First-principles data

[r2SCAN+rVV10] mono-H-terminated Si(100)-(2×1) (one H bonded to each dimer atom), etch step (*O)2(*SiH)SiF + HF(g) → (*O)2SiF2 + *SiH2 (HF breaking the Si-Si dimer bond; O inserted in two of its back bonds), 1.18 nm² cell: zero-point correction to the activation barrier from the adsorbed state = -0.13 eV, ΔZPE‡ (separated reactants → TS) = -0.07 eV, ZPVE correction to the adsorption energy before reaction = 0.06 eV, ZPVE correction to ΔE_rxn (product relative to separated reactants) = 0.04 eV
[r2SCAN+rVV10] Si(001) 2×1 surface without co-adsorbates, reaction H* + H* → H2(g) (recombinative desorption) at facing atoms of two dimer rows (Ge-H and Ge-H), 2.36 nm² cell (remark: a bare dimer is flat rather than buckled in some state): ΔE_ZPE of activation = -0.15 eV
[r2SCAN+rVV10] amorphous SiO2 with 4.1 OH/nm², reaction O-SiH(NMe2)2* → O-SiH(NMeCH2)* + HNMe2 (hydrogen transfer between ligands; following O-H* + SiH(NMe2)3 → O-SiH(NMe2)2* + HNMe2; the grafted Si is bonded to one O of the surface), 1.45 nm² cell (remark: one patch of a glass that a learned potential made): ΔE_ZPE of activation = -0.14 eV
[r2SCAN+rVV10] beta-Si3N4 (0001) surface, 6.0 NH2/nm² + 6.0 NH/nm², reaction N-AlCl2* + NH3 → N-AlCl(NH2)* + HCl (co-reactant's ligand exchange; following N-H* + AlCl3 → N-AlCl2* + HCl; the grafted Al is bonded to one N and two NH2 of the surface), 1.50 nm² cell: zero-point correction to the activation barrier (from an intermediate) = -0.01 eV, difference in zero-point energy between the transition state and the separated reactants = 0.07 eV, change in zero-point energy on adsorption, before reaction = 0.07 eV, zero-point correction to ΔE_rxn, from the separated reactants to the separated products = -0.11 eV
[r2SCAN+rVV10] chlorine-passivated (2×1) reconstruction of the germanium (001) surface, outside the reaction site, reaction SiH2Cl2(g) → SiH2Cl* + Cl* (dissociative adsorption) at the two atoms of one dimer (bare Ge and bare Ge), 2.56 nm² cell: zero-point energy correction to the activation energy from the adsorbed state = -0.02 eV, difference in zero-point energy between the transition state and the separated reactants = 0.00 eV, change in zero-point energy on adsorption, before reaction = 0.02 eV, ZPE(product) − ZPE(separated reactants) = 0.02 eV
[r2SCAN+rVV10] bare (111) facet of bixbyite-structured In2O3, ligand transfer O* + CCl4 → O-CCl3* + Cl*, which hands Cl to a top In atom (originally bonded to 5 O), 1.78 nm² cell: zero-point correction to the activation barrier from the adsorbed state = -0.02 eV, ΔZPE‡ (separated reactants → TS) = 0.00 eV, ZPVE correction to the adsorption energy before reaction = 0.02 eV
[r2SCAN+rVV10] bare Ru(0001) facet, reaction C5H5* + H* → CpH (ligand's removal by adsorbed hydrogen; following CpH → C5H5* + H*), 1.01 nm² cell: ΔE_ZPE of activation = -0.02 eV, zero-point energy correction to the reaction energy to the separated products = 0.11 eV
[r2SCAN+rVV10] amorphous InGaZnO4 with 6.9 OH per nm², reaction O-In(acac)2* + H2O → O-In(OH)(acac)* + Hacac (co-reactant's ligand exchange; following O-H* + In(acac)3 → O-In(acac)2* + Hacac; the grafted In is bonded to two O of the surface), 1.16 nm² cell (remark: one patch of a glass that a learned potential made): zero-point energy correction to the activation energy from the adsorbed state = -0.03 eV, difference in zero-point energy between the transition state and the separated reactants = 0.08 eV, change in zero-point energy on adsorption, before reaction = 0.11 eV, zero-point correction to ΔE_rxn, from the separated reactants to the separated products = 0.06 eV